compound, space group, case, functional, result
ReIr4Be4Si, No. 160, -, r²SCAN, ρ_calc 14.93 g/cm^3; cohesive energy Ec 6.09 eV atom⁻¹; density of states at the Fermi energy 0.52 per eV per atom
La3Au4Si4, No. 115, -, r²SCAN, ρ_calc 9.19 g/cm^3; energy above the convex hull of competing phases 7 meV atom⁻¹; cohesive energy Ec 4.85 eV atom⁻¹; density of states at the Fermi energy 0.40 per eV per atom
GaBO3, No. 182, -, r²SCAN, ρ_calc 4.90 g/cm^3; cohesive energy Ec 5.77 eV atom⁻¹
YMnAl, No. 189, -, r²SCAN, ρ_calc 4.40 g/cm^3; energy above the convex hull of competing phases 56 meV atom⁻¹; cohesive energy Ec 3.97 eV atom⁻¹; density of states at the Fermi energy 0.30 per eV per atom
BaCoS2, P21/m, -, r²SCAN, ρ_calc 4.67 g/cm^3; energy above the convex hull of competing phases 53 meV atom⁻¹; cohesive energy Ec 4.58 eV atom⁻¹
Ba2CoFeO6, No. 9, -, r²SCAN+U, ρ_calc 6.19 g/cm^3
Ca2AuAs, R-3m, -, r²SCAN+rVV10, ρ_calc 5.43 g/cm^3; energy above the convex hull of competing phases 122 meV atom⁻¹; cohesive energy Ec 3.84 eV atom⁻¹; density of states at the Fermi energy 0.02 per eV per atom
Mg(BrO3)2, P21, -, r²SCAN, ρ_calc 3.56 g/cm^3; energy above the convex hull of competing phases 132 meV atom⁻¹; cohesive energy Ec 2.92 eV atom⁻¹
Li2ReO3, C2/m, -, r²SCAN, ρ_calc 7.98 g/cm^3; energy above the convex hull of competing phases 15 meV atom⁻¹; density of states at the Fermi energy 0.17 per eV per atom
La2Mg3Os, P4/mmm, -, r²SCAN, ρ_calc 5.76 g/cm^3; energy above the convex hull of competing phases 94 meV atom⁻¹; cohesive energy Ec 3.58 eV atom⁻¹; density of states at the Fermi energy 0.52 per eV per atom
CaCu2S2, P-3m1, -, r²SCAN, ρ_calc 4.49 g/cm^3; energy above the convex hull of competing phases 17 meV atom⁻¹; cohesive energy Ec 4.26 eV atom⁻¹
La2CdAl3, No. 191, -, r²SCAN, ρ_calc 5.13 g/cm^3; energy above the convex hull of competing phases 46 meV atom⁻¹; cohesive energy Ec 3.75 eV atom⁻¹; density of states at the Fermi energy 0.61 per eV per atom
ordered Hf0.5Zr0.5C, No. 123, -, r²SCAN, ρ_calc 9.54 g/cm^3; energy above the convex hull of competing phases 5 meV atom⁻¹; cohesive energy Ec 7.86 eV atom⁻¹; density of states at the Fermi energy 0.12 per eV per atom
NiBi2, No. 57, -, PBEsol, ρ_calc 11.32 g/cm^3; density of states at the Fermi energy 0.52 per eV per atom
UCoSi2, No. 63, spin-paired calculation, r²SCAN, ρ_calc 9.54 g/cm^3; cohesive energy Ec 5.33 eV atom⁻¹; density of states at the Fermi energy 1.319 per eV per atom
AgMnO2, C2/m, -, r²SCAN, ρ_calc 6.48 g/cm^3; energy above the convex hull of competing phases 82 meV atom⁻¹; cohesive energy Ec 4.37 eV atom⁻¹